DFT (PBEsol) predicts that Cl diffusion along the coincidence interface of Ir(111) with N-terminated TiN(111) (matched at 16:13 surface cells, rotated by 13.9°, TiN strained by 0.8% and 0.8%) (remark: the same calculation in r2SCAN missed its lab check; an idealized interface) has a ΔE_sub of Cl relative to the most stable Cl state there of 0.00 eV, a relative energy of the substitutional Cl–vacancy pair on Ir sites, referenced to the most stable Cl state there of 1.12 eV and an energy of the Cl interstitial/interstitialcy relative to the lowest-energy Cl configuration there of 0.53 eV.

DFT (PBEsol) gives Cl diffusion along the coincidence interface of Ir(111) with bcc Ta(110) (matched at 6:5 surface cells, rotated by 19.5°, Ta strained by 0.8% and -1.3%) (remark: the same calculation in r2SCAN missed its lab check; an idealized interface) a ΔE_sub of Cl relative to the most stable Cl state there of 0.08 eV.

DFT (PBEsol) predicts that Cl diffusion along the Σ13 (510)[001] symmetric tilt grain boundary in bcc Mo (remark: the same calculation in r2SCAN missed its lab check) has a ΔE_sub of Cl relative to the most stable Cl state there of 0.00 eV and an energy of the Cl interstitial/interstitialcy relative to the lowest-energy Cl configuration there of 0.13 eV.

r2SCAN meta-GGA gives Cl diffusion along the coincidence interface of Mo(001) with TiN(001) (matched at 8:9 surface cells, rotated by 45°, TiN strained by -0.7% and -0.7%) (remark: this method missed its lab check; an idealized interface) a ΔE_sub of Cl relative to the most stable Cl state there of 0.00 eV, a relative energy of the substitutional Cl–vacancy pair on Mo sites, referenced to the most stable Cl state there of 0.38 eV and an energy of the Cl interstitial/interstitialcy relative to the lowest-energy Cl configuration there of 1.30 eV.

RPBE predicts that diffusion of Cl along the fcc Cu Σ5 (210)[001] symmetric tilt GB (remark: the same calculation in r2SCAN missed its lab check) has a ΔE_sub of Cl relative to the most stable Cl state there of 0.18 eV, a relative energy of the substitutional Cl–vacancy pair on Cu sites, referenced to the most stable Cl state there of 0.00 eV and an energy of the Cl interstitial/interstitialcy relative to the lowest-energy Cl configuration there of 0.31 eV.